Simulation summary

AlN(10-10), with one OH on each top Al and one H on each top N, Cl atom (bonded to Al; accepting an H bond from O) of intact adsorbed AlMe2Cl, coverage 1.08 per nm² | HSE06 ΔSCF on r²SCAN+rVV10 geometries (remark: not checked against measurements; the surface is metastable, as it has a lower form) | Cl 2p3/2 CLS relative to Cl bonded to Al in gas-phase dimethylaluminium chloride: -1.91 eV